* H loss from Si2H6* to give SiH3SiH2* and H* on the Si-terminated (111) facet of CoSi2 already carrying 5.4 Co adatoms per nm², A = 1.12 nm²: RPBE//rev-vdW-DF2 (remark: no saddle was found on the path; a reactant or product has no intact minimum) energy at the proposed path's maximum minus that of the non-interacting adsorbed products 0.68 eV, energy of the highest point on the proposed path relative to the gas-phase reactant -1.64 eV
* the reaction Al(CH3)3* → Al(CH3)2* + CH3* on Al-terminated RuAl(100) precovered with 22.3 Ru per nm², 1.07 nm² cell: rev-vdW-DF2 (remark: this method missed its lab check on clean surfaces' barriers; the program warned about an electronic state; an adsorbed state may be short-lived; the surface itself rearranges; the layer rearranges into a lower form than its reference; the layer has a lower arrangement that the search missed; the layer is metastable; no saddle was found on the path) energy at the proposed path's maximum minus that of the non-interacting adsorbed products 0.72 eV